First-principles data

crystal, space group, system, method, remark, result
Ba-doped SrTiO3 perovskite (4 Ba replacing Sr per 8 f.u.), -, "one quasi-random cell, (001) film clamped to the lattice of SrRuO3, space group P42mc, pseudocubic axes a ≤ b", r2SCAN+rVV10, not checked against measurements; for one orientation of the dopants, a 3.910 angstrom; b-axis length 3.910 angstrom; c-axis lattice constant 4.009 angstrom; volume per formula unit 61.28 Å3; mean octahedron–anion–octahedron bond angle 173.9 °
"Zn+Ti co-substituted AlN in the zinc blende structure (cation site fractions: Zn 16.7%, Ti 16.7%)", -, "fully relaxed, single Al32Zn8Ti8N48 SQS", DFT-PBEsol, not checked against measurements, lattice constant a 4.439 angstrom
fifth transition state in the aqueous oxidation of the Ge-Si bond of Ge(OH)3-SiH3 (a cluster model of SiGe) by H2O2, -, "3 further explicit waters, etchant at 1 mol/L, multistep oxidation; at this point: Ge-O forms, O-O breaks and H transfer", B3LYP-D4/C-PCM, -, "Ge–Si distance to the leaving group 4.877 angstrom; magnitude of the imaginary vibrational frequency 466 1/cm; r(Ge–O, forming) 2.138 angstrom; forming bond–leaving group bond angle 104 °"
monoclinic HfO2, -, "point defect Ru_Hf, charge 0, spin 1, about C1 symmetry, nucleus: O with 1 Ru at 1.92 Å and 2 Hf at 2.07 to 2.16 Å, 1.92 Å from the atom with the most spin", DD-PBE0 on HSE06 geometries, -, ¹⁷O isotropic hyperfine coupling constant -3.64 MHz; anisotropic ¹⁷O hyperfine coupling constant b (A∥ = a + 2b) -6.35 MHz; ¹⁷O quadrupole coupling constant -4.55 MHz; spin density integrated over the atom's Voronoi cell 0.104 electrons
ZrO2 in the polar orthorhombic Pca2_1 structure with Nb replacing 12.5% of the cations and 3.12% of the cation sites left empty for charge compensation, -, "0 GPa, one Zr27Nb4O64 quasirandom supercell, lowest of the unconstrained ferroelectric switching paths found, 32 formula units", DFT-r2SCAN, not checked against measurements, energy barrier for polarization reversal 26.4 meV per formula unit
TaSi2, P6_222, "vacancy-mediated Ag diffusion, occupying the Si lattice site, associated with a missing Si atom", PBEsol on r2SCAN geometries, the same calculation in r2SCAN missed its lab check, activation energy of diffusion at a fixed vacancy concentration 0.87 eV
a-Al2O3 (7.2 OH/nm²), -, "reaction Mo(CO)6 → Mo(CO)5* + CO at a full inhibitor layer of ethanethiol (bound by EtSH + OH* → C2H5S* + H2O; 4.5 per nm²), less one molecule per cell,, surface cell area 1.11 nm²", r2SCAN+rVV10, one patch of a glass that a learned potential made; the slab has a lower form, reacting Mo–O bond distance at the saddle point 2.77 angstrom; reacting Mo–C bond distance at the saddle point 2.70 angstrom
the reaction SiHOC(CH3)(CHC(CH3)(O))* → acac* + SiH* on Mo(110), -, acac: acetylacetonate, r2SCAN+rVV10//rev-vdW-DF2, the same calculation in rev-vdW-DF2 missed its lab check, barrier height from the adsorbed reactant to the transition state 0.05 eV
"In-Ga-Zn oxide (amorphous, 2:1:1 metal atomic ratio)", -, "In atom (with a share of the trapped electrons; neighbours O at 2.15, 2.19, 2.41, 2.41 and 2.47 Å; nearest metal In at 2.86 Å; 1.87 Å from the defect) at an O vacancy (charge 0; the missing O was bonded to 3 In and 1 Ga; nearest metals In at 1.5 Å, In at 1.9 Å, Ga at 2.4 Å, In at 2.8 Å and Zn at 3.2 Å)", DFT-r2SCAN, not checked against measurements; a learned potential made the glass; includes a lasting rearrangement of the glass; with the core hole its sign may differ, "initial-state In 1s core-level binding energy shift relative to the In average in the defect-free film 0.61 eV; In 1s binding energy shift in the initial-state approximation, relative to the same atom without the defect 0.47 eV"
shorted FeCAP made of (001)-oriented Pca21 Hf0.5Zr0.5O2 and Mo(110) electrodes, -, "8 cation layers thick, ordered alloy, bcc Mo strained to match the film, abrupt interfaces, single domain, polarization relative to cubic fluorite, 1/2 extra F per outermost cation at the top interface, P pointing away from that interface", TASK on r2SCAN+rVV10 geometries, not checked against measurements, out-of-plane electric field E_film (negative if opposed to the polarization P) 0.7 MV/cm
β-Si3N4(0001) with 6.0 OH and 6.0 NH per nm², -, "reaction O-H* + Hf(NMe2)4 → O-Hf(NMe2)3* + HNMe2 (Hf(NMe2)4 = tetrakis(dimethylamido)hafnium) at a full inhibitor layer of (dimethylamino)trimethylsilane (bound by SiMe3(NMe2) + H* → SiC3H9* + C2H7N; 2.0 per nm²), 1.50 nm² cell, gas at 10 Pa", transition-state theory on r2SCAN+rVV10, "not checked against measurements; from a constrained structure, not a true saddle; the slab has a lower form; with estimated vibrations", "Arrhenius activation energy at 250 °C, relative to the adsorbed state 1.10 eV; log10 of the prefactor of the reaction from the adsorbed state in s⁻¹ at 250 °C 12.4; log10 of the rate constant from the adsorbed state in s⁻¹ at 250 °C 1.7; log10 of the reverse rate constant in s⁻¹ at 250 °C 10.7; lg of the reactive collision probability at the surface at 250 °C -13.1"
gas-phase dissociation GeCl3(OPh) → GeCl2(OPh) + Cl, -, -, PBE0-D3(BJ)//ωB97X-D3(BJ), not checked against measurements, 0 K bond dissociation energy 3.78 eV